Computed values

compound	space group	system	method	remark	result	experimental value
Mg4NiSTe4	I-4, no. 82	-	DFT-r2SCAN	-	magnetic moment per atom 0.20 μB per atom	-
ordered Y3Ru2Zn0.5Cd0.5	P4/mmm, no. 123	uniaxial strain ε = -1.5% along [001]	DFT-r2SCAN	doubtful	E(ε) − E(0) 1.152 meV/atom	-
LiCdInTe2Se	Cm	-	GW (G₀W₀@HSE06)	-	computed E_g 2.36 eV	-
ReNi7	Fm-3m, no. 225	-	SevenNet-0 (machine-learned potential)	-	aggregate compressional wave velocity V_P 5.414 km s⁻¹; polycrystalline transverse sound velocity 2.509 km s⁻¹; Debye temperature Θ_D from the average sound velocity 374.7 K	-
SrIrAlO6	P-31c	-	DFT-PBEsol	-	volume per atom 13.1 Å³ per atom	-
Pu2C3-type yttrium sesquicarbide	-	uniaxial strain ε = -2% along [110]	mBEEF	-	volume per atom 14.0 Å³ per atom	-
TiMn2Al	P4/mmm, no. 123	-	DFT-PBEsol	-	magnetic moment per atom 0.73 μB per atom	-
C2Cl16Si6	P-1, no. 2	at 4.5 GPa	HSE06+D3	doubtful	directionally averaged hole effective mass (harmonic mean) 2.309 m0	-
Zr2CoPtCu2Ga2	P-4m2, no. 115	-	DFT-r2SCAN	-	volume per atom 15.0 Å³ per atom	-
cubic STO	Pm-3m, no. 221	sheared by +4.5% between the [001] and [110] axes	SOGGA11-X	-	threshold energy for strong absorption (10 per micrometer) 6.012 eV; reflectivity R(λ = 589 nm) 12.03 %; optical constant n at 589 nm 2.062; extinction coefficient k at 589 nm 0.000; optical constant n at 193 nm 2.818; extinction coefficient k at 193 nm 0.440	unstrained SrTiO3 (cubic, Pm-3m): refractive index = 2.409 (at 589 nm, synthetic)
Sr2ZrNi3Sb4	P-4m2, no. 115	-	DFT-PBEsol	-	computed E_g 0.00 eV	-
CoPd6Al	P4/mmm, no. 123	-	PET-OMat-S (machine-learned potential)	not the ground state	c44 83.65 GPa; ω_max(Γ) of the simulation cell 221.0 cm-1; Poisson's ratio ν_H in the Hill approximation 0.347; aggregate compressional wave velocity V_P 4.743 km s⁻¹; polycrystalline transverse sound velocity 2.296 km s⁻¹; Debye temperature Θ_D from the average sound velocity 314.0 K	-
CaSnC2O6	R-3, no. 148	ε_biax = +3% in the (0001) plane	SCAN	-	computed minimum direct band gap 4.182 eV	-
PS3F	Pc, no. 7	-	HLE17	-	computed E_g 2.67 eV	-
CrCo3	Pm-3m	-	DFT-PBEsol	-	volume per atom 10.1 Å³ per atom	-
Pd2Ni3In2	C2/m, no. 12	-	DFT-r2SCAN	-	bulk modulus B_0 159 GPa	-
GdZn2Ge2	I4/mmm, no. 139	lattice fixed to that of GdCu2Ge2	DFT-PBEsol	-	density of states within about 0.2 eV of the Fermi energy 0.424 states/eV per atom; spin polarization around the Fermi energy -21.97 %; largest local magnetic moment (spin contribution) 6.722 μ_B	-
Sc6In2N	Fm-3m, no. 225	ε_biax = +1.5% in the (111) plane	DFT-r2SCAN	-	computed E_g 0.00 eV	-
CsNa2CdF5	Immm, no. 71	-	DFT-PBEsol	-	E_f -2.50 eV/atom	-
Fe6PtPdNi2	P4mm	-4.5% biaxial strain in the (001) plane	MACE-MPA-0 (machine-learned potential)	-	E(ε) − E(0) 17.36 meV/atom; average in-plane normal stress (+ tensile, − compressive) -6.415 GPa	-
Ga4N2AsSb	P3m1, no. 156	-	MACE-MPA-0 (machine-learned potential)	-	volume per atom 18.2 Å³ per atom	-
Cs2PtIClBr2	Pm, no. 6	-	PET-OMat-S (machine-learned potential)	-	volume per atom 45.2 Å³ per atom	-
RaCr2Bi2	I4/mmm, no. 139	at 1 GPa	DFT-HSE06	-	magnetic moment per atom 0.00 μB per atom	-
WNbSi4C6	P3m1, no. 156	-	DFT-PBEsol	-	computed E_g 0.00 eV	-
Zr2CoNi3Ge3	Amm2, no. 38	ε_biax = -1% in the (001) plane	DFT-HSE06	-	computed E_g 0.00 eV	-
YHCl2	P63/mmc, no. 194	uniaxial strain ε = -0.5% along [1-100]	PET-MAD-S 1.6+D3(BJ) (machine-learned potential)	-	volume per atom 19.6 Å³ per atom	-
bcc strontium	-	ε_biax = -0.75% in the (111) plane	DFT-r2SCAN	-	cell parameter a 4.791 Å; calculated density 2.647 g cm⁻³; average nearest-neighbor distance 4.140 Å; shortest Sr–X distance (X in the first shell) 4.140 Å; distance from strontium to the furthest atom in its first coordination sphere 4.175 Å; out-of-plane strain ε_⊥ for the (111) orientation 0.182 %	unstrained Sr (γ, bcc, Im-3m): density = 2.52 g/cm³ (high-temperature phase, actual measurement temperature unclear); unstrained Sr (γ, cI2, Im-3m): a = 4.85 Å
YIn2AlP4	I4/mmm, no. 139	-	PET-MAD-S 1.6 (machine-learned potential)	without LO-TO splitting	highest Γ-point phonon frequency 357 cm-1	-
Ni2AuZn	P4/mmm, no. 123	-	MVS	-	density of states within about 0.2 eV of the Fermi energy 0.835 states/eV per atom; ⟨v_F⟩ 2.923 10⁵ m/s; spin polarization around the Fermi energy -73.82 %; largest local magnetic moment (spin contribution) 0.356 μ_B	-
Ba4MnCuSi6	Fmm2, no. 42	-	DFT-HSE06	not the ground state	volume per atom 26.1 Å³ per atom	-
Sn3Pb5O8	I4mm, no. 107	-	DFT-r2SCAN	-	CBM effective mass 0.34 m0	-
Zr3Pd5	P4/mmm, no. 123	uniaxial strain ε = +0.75% along [110]	DFT-PBEsol	-	density of states within about 0.2 eV of the Fermi energy 0.539 states/eV per atom; E(ε) − E(0) 0.645 meV/atom; uniaxial normal stress (compression negative) 1.649 GPa	-